Computed values

Mg3AgGa4 (Immm); r2SCAN meta-GGA; mean Mg Bader volume: 7.0 Å³; mean Ag Bader volume: 23.1 Å³; mean Ga Bader volume: 26.6 Å³
La3Ir2O (C2/c); r2SCAN meta-GGA; mean La Bader volume: 22.2 Å³; mean Ir Bader volume: 30.2 Å³; mean O Bader volume: 15.7 Å³
Li7PaO6 (P1); r2SCAN meta-GGA; mean Li Bader volume: 3.1 Å³; mean Pa Bader volume: 15.7 Å³; mean O Bader volume: 17.4 Å³
BaNiPuSe3 (Cmcm); r2SCAN+rVV10; mean Ba Bader volume: 26.4 Å³; mean Ni Bader volume: 14.5 Å³; mean Pu Bader volume: 20.1 Å³; mean Se Bader volume: 30.2 Å³
CdLi4S7Sn2 (Cc); r2SCAN meta-GGA; mean Li Bader volume: 3.7 Å³; mean Cd Bader volume: 20.4 Å³; mean Sn Bader volume: 18.4 Å³; mean S Bader volume: 34.9 Å³
CsCuSe2TeZr (Cmcm); r2SCAN+rVV10; mean Cs Bader volume: 37.7 Å³; mean Cu Bader volume: 14.5 Å³; mean Zr Bader volume: 14.0 Å³; mean Te Bader volume: 36.8 Å³; mean Se Bader volume: 35.2 Å³
C10H10Br2CdN2S2 (Fdd2); r2SCAN+rVV10; mean N Bader volume: 13.0 Å³; mean H Bader volume: 5.6 Å³; mean Cd Bader volume: 19.8 Å³; mean C Bader volume: 10.8 Å³; mean S Bader volume: 30.6 Å³; mean Br Bader volume: 41.8 Å³
Sr3Ni2P3 (Cmcm); r2SCAN meta-GGA; mean Sr Bader volume: 18.6 Å³; mean Ni Bader volume: 17.2 Å³; mean P Bader volume: 25.8 Å³